Simulation summary

Q: What does Stillinger-Weber (force field) give for ordered HgS0.5Te0.5 (P3m1) (-0.5% biaxial strain in the (0001) plane)?
A: The strain energy per atom is 0.351 meV per atom and the avg. in-plane stress (+ = tension) is -0.371 GPa.

Q: What does DFT (PBE) give for Al3Ba3SiGe2 (R32) (+4.5% biaxial strain in the (0001) plane, other dimensions held) (remark: doubtful)?
A: The strain energy per atom is 39.86 meV per atom.

Q: What does DFT-LDA give for a 2D slab of NbBiSe4 (-0.75% uniaxial strain in its plane, at right angles to a shortest lattice vector)?
A: The strain energy per atom is 0.660 meV per atom and the uniaxial stress (tension positive) is -0.492 N/m.

Task: estimate the MACE-MPA-0 (machine-learned potential) result for a 2D slab of ordered WS1.5Se0.5 (+1.5% uniaxial strain along a shortest lattice vector).
Answer: strain energy per atom 2.584 meV per atom and uniaxial stress (tension positive) 1.825 N/m

Task: estimate the Stillinger-Weber (force field) result for zinc-blende ZnS (F-43m) (+0.75% shear strain between [001] and [110]).
Answer: strain energy per atom 0.083 meV per atom and shear stress 0.218 GPa

Task: estimate the PET-OMat-S (machine-learned potential) result for HfAl2SrO6 (Imm2) (+3% biaxial strain in the (100) plane, other dimensions held).
Answer: strain energy per atom 23.65 meV per atom and avg. in-plane stress (+ = tension) 10.93 GPa

Task: estimate the PET-OMAD-S (machine-learned potential) result for Sn6Re6Lu (P6/mmm) (+1.2% biaxial strain in the (0001) plane).
Answer: strain energy per atom 6.126 meV per atom and avg. in-plane stress (+ = tension) 4.324 GPa

Q: What does CHGNet 0.3.0 (machine-learned potential) give for ordered In0.75Ga0.25N (Pm) (+3.6% shear strain between [010] and [100])?
A: The strain energy per atom is 1.696 meV per atom and the shear stress is 0.985 GPa.